Within HSE06, CuTeF6 (space group C2/c) is found to have a sizes of the largest moments within atomic spheres (Cu) of 0.83 μB.
Within HSE06, YFe(AsO4)2 (space group I-4m2) is found to have a sizes of the largest moments within atomic spheres (Fe) of 4.21 μB.